First-principles data

[r²SCAN+U] Fe2O10Se3 (space group No. 2): atomic volume = 14.0 Å³/atom
[r²SCAN] BiNbNi4 (space group No. 129): ΔEf = -0.17 eV atom⁻¹
[the study of a defect (r²SCAN+rVV10, against HSE06's band edges)] ordered Ga0.375Al0.625Sb (space group No. 81), hydrogen at an interstitial site (H_i): formation energy of the defect with the Fermi level at mid-gap, under growth conditions that favour it = 1.63 eV
[r²SCAN] Hf3NSi3TaV (space group No. 162), (11-21)-oriented surface: specific surface energy = 2.57 J/m2
[r²SCAN] AgTcO3 (space group R-3c), (0001) surface: specific surface energy = 0.76 J/m2
[r²SCAN] Au2CNNb4Tl (space group No. 160): calculated density = 11.62 g/cm3, decomposition energy ΔEd (compound minus competing phases) = 100 meV atom⁻¹, cohesive energy = 5.68 eV atom⁻¹, electronic DOS g(EF) = 0.35 per eV per atom
[HSE06] GaMoSeTe2 (space group No. 160): computed band-gap energy = 1.02 eV
[r²SCAN] AsSe2Th3 (space group No. 71): atomic volume = 26.6 Å³/atom
[HSE06] PdSe2Zn (space group No. 131): computed band-gap energy = 0.84 eV
[r²SCAN, with faces that a learned potential relaxed and DFT didn't] Cu4MnSn (space group No. 216), face: (1 0 0): 5 nm particle formation energy from slabs optimized with a machine learning potential rather than DFT = 0.119 eV atom⁻¹
[r²SCAN] BiO4Re (space group No. 15), neutral oxygen vacancy (VO): ΔM_tot per vacancy = 0.09 μB
[a search for surface states (r²SCAN+rVV10)] SrPbS2 (space group R-3m) (remark: may differ on a face or cut of like energy): computed surface electronic gap from a semilocal exchange-correlation functional = 2.12 eV